Computed values

| Compound | Symmetry | Case | Method | ΔQ (-1/-2) [amu^½ Å] | Largest single-atom relaxation between charge states -1 and -2 [Å] |
|---|---|---|---|---|---|
| 4H-carborundum | P6_3mc | C_i, spin magnetic moments of 1 and 0 μB in charge states -1 and -2, respectively | DD-r2SCAN | 1.07 | 0.12 |